Calculated properties

PET-OMAD-S (machine-learned potential) run on CsTe [Pbam] finished: Hill shear modulus = 8.98 GPa, modulus of elasticity (Hill average) = 21.93 GPa, ν_VRH = 0.221, longitudinal wave velocity of the polycrystalline aggregate = 2.219 km/s, isotropic aggregate VS = 1.328 km/s, elastic-constant Debye temperature TD = 125.4 K
SevenNet-l3i5 (machine-learned potential) run on MnIrCo4 [F-43m] finished: Hill shear modulus = 115.3 GPa, modulus of elasticity (Hill average) = 305.2 GPa, C11 = 434.1 GPa, C12 = 213.8 GPa, C44 = 119.0 GPa, ν_VRH = 0.323
rigid-ion Morse (force field) run on Mg2Zn3O5 [R3m] finished: Hill shear modulus = 34.54 GPa, modulus of elasticity (Hill average) = 95.67 GPa, C11 = 207.4 GPa, C12 = 112.8 GPa, C13 = 95.43 GPa, C33 = 224.2 GPa
SevenNet-l3i5 (machine-learned potential) run on Ti2CuC [P63/mmc] finished: Hill shear modulus = 63.52 GPa, modulus of elasticity (Hill average) = 164.1 GPa, C11 = 245.1 GPa, C12 = 96.05 GPa, C13 = 95.75 GPa, C33 = 150.8 GPa
PBEsol run on ZnCd2 [Fm-3m] finished: Hill shear modulus = 16.57 GPa, modulus of elasticity (Hill average) = 45.36 GPa, C11 = 77.25 GPa, C12 = 47.82 GPa, C44 = 17.93 GPa, direction-averaged ωp = 8.753 eV
PET-OMat-S (machine-learned potential) run on Ga3InNAs3 [Pmm2] finished: Hill shear modulus = 36.49 GPa, modulus of elasticity (Hill average) = 93.05 GPa, ν_VRH = 0.275, empirically predicted hardness HV = 5.510 GPa, longitudinal wave velocity of the polycrystalline aggregate = 4.649 km/s, isotropic aggregate VS = 2.590 km/s
GFN1-xTB (tight binding) run on ordered InP0.75Sb0.25 [P-43m] finished: Hill shear modulus = 12.53 GPa, modulus of elasticity (Hill average) = 35.24 GPa, C11 = 77.00 GPa, C12 = 55.05 GPa, C44 = 13.69 GPa, ν_VRH = 0.406
MACE-MPA-0 (machine-learned potential) run on Al2InBNP3 [Cm] finished: Hill shear modulus = 32.69 GPa, modulus of elasticity (Hill average) = 85.69 GPa, ω_max(Γ) of the simulation cell = 644.1 1/cm, enthalpy of mixing ΔH_mix from the Cm end members Al3BNP3 and In3BNP3 = -28.46 meV per atom, ν_VRH = 0.311, longitudinal wave velocity of the polycrystalline aggregate = 5.852 km/s
PBEsol run on Zr2TaNbO8F2 [P2] finished: Hill shear modulus = 68.38 GPa, modulus of elasticity (Hill average) = 179.2 GPa, ω_max(Γ) of the simulation cell = 893.1 1/cm, enthalpy of mixing ΔH_mix from the P2221 end members ZrNbO4F and ZrTaO4F = 0.336 meV per atom, ν_VRH = 0.311, longitudinal wave velocity of the polycrystalline aggregate = 6.663 km/s
PBEsol run on InGa2AsSb2 [Cm] finished: Hill shear modulus = 28.87 GPa, modulus of elasticity (Hill average) = 73.14 GPa, ν_VRH = 0.267, empirically predicted hardness HV = 4.359 GPa, longitudinal wave velocity of the polycrystalline aggregate = 4.026 km/s, isotropic aggregate VS = 2.271 km/s
PET-OMAD-S (machine-learned potential) run on YAlN2 [C2/m] finished: Hill shear modulus = 57.22 GPa, modulus of elasticity (Hill average) = 149.6 GPa, ν_VRH = 0.307, longitudinal wave velocity of the polycrystalline aggregate = 6.883 km/s, isotropic aggregate VS = 3.629 km/s, elastic-constant Debye temperature TD = 504.2 K
MACE-MPA-0 (machine-learned potential) run on TaSi2C3 [P3m1] finished: Hill shear modulus = 89.62 GPa, modulus of elasticity (Hill average) = 232.5 GPa, C11 = 329.2 GPa, C12 = 125.0 GPa, C13 = 112.7 GPa, C33 = 360.0 GPa
rVV10 run on ZrPt3S3Se5 [Pm] finished: Hill shear modulus = 22.20 GPa, modulus of elasticity (Hill average) = 56.60 GPa, ν_VRH = 0.275
PET-MAD-S 1.6 (machine-learned potential) run on Y5LuN6 [C2/m] finished: Hill shear modulus = 124.1 GPa, modulus of elasticity (Hill average) = 291.6 GPa, ν_VRH = 0.175, longitudinal wave velocity of the polycrystalline aggregate = 6.851 km/s, isotropic aggregate VS = 4.301 km/s, elastic-constant Debye temperature TD = 578.0 K
PET-MAD-S 1.6 (machine-learned potential) run on Ag2ScInBr6 [R3] finished: Hill shear modulus = 6.62 GPa, modulus of elasticity (Hill average) = 18.39 GPa, C11 = 38.26 GPa, C12 = 24.56 GPa, C13 = 21.62 GPa, C33 = 35.83 GPa
PET-MAD-S 1.6 (machine-learned potential) run on In5GaP5Bi [Pmm2] finished: Hill shear modulus = 25.81 GPa, modulus of elasticity (Hill average) = 67.81 GPa, ν_VRH = 0.314, longitudinal wave velocity of the polycrystalline aggregate = 4.249 km/s, isotropic aggregate VS = 2.215 km/s, elastic-constant Debye temperature TD = 247.5 K
PBEsol run on CdSn4Se5 [I4/m] finished: Hill shear modulus = 25.39 GPa, modulus of elasticity (Hill average) = 66.09 GPa, ν_VRH = 0.302, longitudinal wave velocity of the polycrystalline aggregate = 3.747 km/s, isotropic aggregate VS = 1.997 km/s, elastic-constant Debye temperature TD = 225.3 K
PET-OMat-S (machine-learned potential) run on Ti4Fe [I4/m] finished: Hill shear modulus = 26.01 GPa, modulus of elasticity (Hill average) = 72.90 GPa, C11 = 176.8 GPa, C12 = 103.4 GPa, C13 = 83.23 GPa, C33 = 217.9 GPa
PET-MAD-S 1.6 (machine-learned potential) run on ordered In0.8Ga0.2Sb [R3m] finished: Hill shear modulus = 22.46 GPa, modulus of elasticity (Hill average) = 57.62 GPa, C11 = 77.95 GPa, C12 = 28.53 GPa, C13 = 25.01 GPa, C33 = 85.20 GPa
Stillinger-Weber (force field) run on Cd2HgZnTe4 [R3m] finished: Hill shear modulus = 18.54 GPa, modulus of elasticity (Hill average) = 49.00 GPa, C11 = 75.70 GPa, C12 = 34.25 GPa, C13 = 30.15 GPa, C33 = 71.28 GPa
PET-OMAD-S (machine-learned potential) run on Cd4Zn4S5Se3 [R3m] finished: Hill shear modulus = 21.64 GPa, modulus of elasticity (Hill average) = 58.13 GPa, C11 = 89.38 GPa, C12 = 46.88 GPa, C13 = 42.53 GPa, C33 = 116.2 GPa
MACE-MPA-0 (machine-learned potential) run on Co5Al3 [Im-3m] finished: Hill shear modulus = 97.66 GPa, modulus of elasticity (Hill average) = 248.3 GPa, C11 = 265.9 GPa, C12 = 138.1 GPa, C44 = 129.8 GPa, ν_VRH = 0.271
SevenNet-l3i5+D3(BJ) (machine-learned potential) run on CaMg5Se6 [C2/m] finished: Hill shear modulus = 35.90 GPa, modulus of elasticity (Hill average) = 90.78 GPa, ν_VRH = 0.264, longitudinal wave velocity of the polycrystalline aggregate = 5.160 km/s, isotropic aggregate VS = 2.920 km/s, elastic-constant Debye temperature TD = 351.1 K
MACE-MPA-0 (machine-learned potential) run on Sc3RhAl3Si2 [P-62m] finished: Hill shear modulus = 69.98 GPa, modulus of elasticity (Hill average) = 171.2 GPa, C11 = 179.9 GPa, C12 = 52.72 GPa, C13 = 70.58 GPa, C33 = 182.1 GPa